DFT results

(11-20)-oriented ScMgIn surface [P63/mmc]; r²SCAN; E_vac − EF 4.0 eV
(210)-oriented Hf2Be2Ga surface [P4/mbm]; r²SCAN; E_vac − EF 4.6 eV
(10-11)-oriented AlB2-type ScB2 surface; r²SCAN; E_vac − EF 3.7 eV; vs experimental value: ScB2 (P6/mmm): work function 2.9 eV (298 K)
Fe4Ni5 [P4/mmm], (211) surface; r²SCAN; E_vac − EF 4.3 eV
(001)-oriented Li2SrMg10 surface [Fmmm]; r²SCAN; E_vac − EF 3.3 eV
(001)-oriented Sc5Cu2 surface [I4/mmm]; r²SCAN; E_vac − EF 3.7 eV
(210)-oriented AgCdSb surface [F-43m]; r²SCAN; E_vac − EF 4.5 eV
(10-11)-oriented LaHf2N3 surface [P-3m1]; r²SCAN; E_vac − EF 2.3 eV
Hf5TiN5 [C2/m], (201) surface; r²SCAN; E_vac − EF 2.7 eV
LuPt2Si [Pnma], (110) surface; r²SCAN; E_vac − EF 4.4 eV
Zr5Sn2C3 [R-3m], (01-12) surface; PBEsol; E_vac − EF 3.8 eV
(110)-oriented Cu2Te3 surface [C2/m]; optB86b-vdW; E_vac − EF 4.8 eV